Simulation summary

Ba5W2N7 (space group P-1) / DFT-r2SCAN / density ρ: 6.62 g/cm³ / energy above the convex hull of competing phases: -3 meV atom⁻¹ / crystal binding energy relative to isolated atoms: 5.37 eV/atom
stannite CdCu2GeTe4 / DFT-r2SCAN / density ρ: 5.96 g/cm³ / energy above the convex hull of competing phases: 12 meV atom⁻¹ / crystal binding energy relative to isolated atoms: 2.96 eV/atom; vs lab value: density = 6.05 g/cm³ (tetragonal)
Hg3SSe2 (space group Cc) / r2SCAN+rVV10 / density ρ: 7.88 g/cm³ / energy above the convex hull of competing phases: 32 meV atom⁻¹ / crystal binding energy relative to isolated atoms: 2.00 eV/atom / density of states at the Fermi level: 0.01 per eV per atom
AlCu5Pd4 (space group P-1) / DFT-r2SCAN / density ρ: 9.80 g/cm³ / energy above the convex hull of competing phases: 30 meV atom⁻¹ / crystal binding energy relative to isolated atoms: 4.26 eV/atom / density of states at the Fermi level: 0.26 per eV per atom
TaRhGa (space group P-62m) / DFT-r2SCAN / density ρ: 12.88 g/cm³ / energy above the convex hull of competing phases: 25 meV atom⁻¹ / crystal binding energy relative to isolated atoms: 5.96 eV/atom / density of states at the Fermi level: 0.49 per eV per atom
CdSr4Tl3 (space group I4/mmm) / DFT-PBEsol / density ρ: 6.94 g/cm³ / energy above the convex hull of competing phases: -1 meV atom⁻¹ / density of states at the Fermi level: 0.60 per eV per atom
CTaV (space group P3m1) / DFT-r2SCAN / density ρ: 10.92 g/cm³ / energy above the convex hull of competing phases: 58 meV atom⁻¹ / crystal binding energy relative to isolated atoms: 7.32 eV/atom / density of states at the Fermi level: 0.30 per eV per atom
ZnAl2GeN4 (space group I-42m) / DFT-r2SCAN / density ρ: 4.73 g/cm³ / energy above the convex hull of competing phases: 9 meV atom⁻¹ / crystal binding energy relative to isolated atoms: 4.93 eV/atom
CuO2Rb3 (space group P2_1/c) / r2SCAN+U / density ρ: 4.14 g/cm³ / energy above the convex hull of competing phases: -70 meV atom⁻¹
Br5Cs2Sb (space group I4mm) / r2SCAN+rVV10 / density ρ: 4.18 g/cm³ / energy above the convex hull of competing phases: 27 meV atom⁻¹ / crystal binding energy relative to isolated atoms: 2.88 eV/atom
CuGeSi2Sr2 (space group Fmmm) / DFT-r2SCAN / density ρ: 4.42 g/cm³ / energy above the convex hull of competing phases: 0 meV atom⁻¹ / crystal binding energy relative to isolated atoms: 4.02 eV/atom / density of states at the Fermi level: 0.12 per eV per atom
Se4Zr5 (space group I4/m) / DFT-r2SCAN / density ρ: 6.41 g/cm³ / energy above the convex hull of competing phases: 107 meV atom⁻¹ / crystal binding energy relative to isolated atoms: 5.57 eV/atom / density of states at the Fermi level: 0.64 per eV per atom
CeFe4Al8 (space group I4/mmm) / DFT-r2SCAN / density ρ: 4.99 g/cm³ / energy above the convex hull of competing phases: -29 meV atom⁻¹ / crystal binding energy relative to isolated atoms: 4.31 eV/atom / density of states at the Fermi level: 0.53 per eV per atom
V3(P2O7)2 (space group P21/c) / r2SCAN+U / density ρ: 3.35 g/cm³ / energy above the convex hull of competing phases: 27 meV atom⁻¹ / density of states at the Fermi level: 0.48 per eV per atom
SrTb2O4 (space group Pnma) / DFT-r2SCAN / density ρ: 7.53 g/cm³ / energy above the convex hull of competing phases: -5 meV atom⁻¹
Cs2Hf3Se6 (space group C2/m) / r2SCAN+rVV10 / density ρ: 6.61 g/cm³ / energy above the convex hull of competing phases: 6 meV atom⁻¹ / crystal binding energy relative to isolated atoms: 5.00 eV/atom / density of states at the Fermi level: 0.34 per eV per atom
HoO3V (space group Pnma) / r2SCAN+U / density ρ: 7.91 g/cm³
IrNiSi (space group Pnma) / DFT-r2SCAN / density ρ: 12.81 g/cm³ / energy above the convex hull of competing phases: 31 meV atom⁻¹ / crystal binding energy relative to isolated atoms: 6.01 eV/atom / density of states at the Fermi level: 0.60 per eV per atom
Ni4Al3Ge (space group R-3m) / DFT-r2SCAN / density ρ: 6.83 g/cm³ / energy above the convex hull of competing phases: 53 meV atom⁻¹ / crystal binding energy relative to isolated atoms: 4.68 eV/atom / density of states at the Fermi level: 0.34 per eV per atom
GeSb2Se4 (space group R3m) / r2SCAN+rVV10 / density ρ: 5.78 g/cm³ / energy above the convex hull of competing phases: 45 meV atom⁻¹ / crystal binding energy relative to isolated atoms: 3.15 eV/atom
Ti4Cd3 (space group I4/mmm) / DFT-r2SCAN / density ρ: 6.79 g/cm³ / energy above the convex hull of competing phases: 10 meV atom⁻¹ / crystal binding energy relative to isolated atoms: 3.20 eV/atom / density of states at the Fermi level: 0.59 per eV per atom
Se5Tb4 (space group I4/m) / r2SCAN+rVV10 / density ρ: 7.32 g/cm³ / energy above the convex hull of competing phases: 7 meV atom⁻¹ / density of states at the Fermi level: 0.32 per eV per atom
C2SSc4 (space group Cmcm) / DFT-r2SCAN / density ρ: 3.61 g/cm³ / energy above the convex hull of competing phases: 52 meV atom⁻¹ / crystal binding energy relative to isolated atoms: 5.98 eV/atom / density of states at the Fermi level: 0.37 per eV per atom
ErPm3 (space group P6_3/mmc) / DFT-r2SCAN / density ρ: 7.46 g/cm³